ωB97M-V//r2SCAN+rVV10 predicts that the reaction B2H6 → B2H5* + H* (opening one of the surface's Si-Si bonds) on Si(110), with one H on each top Si atom (1.25 nm² cell) (remark: r2SCAN+rVV10 missed its lab check on barriers) has a surface reaction barrier starting from the adsorbed state of 3.01 eV and a ΔETS (vs. separated reactants) of 2.78 eV.